Computed values

PBE gives Na₃SbSe₂S₂ (Fmm2, no. 42) (remark: doubtful: the cell and its end members may not have kept one structure) an E_mix (ref. Na₃SbS₄ and Na₃SbSe₄, both I4̄3m) of -3.503 meV atom⁻¹.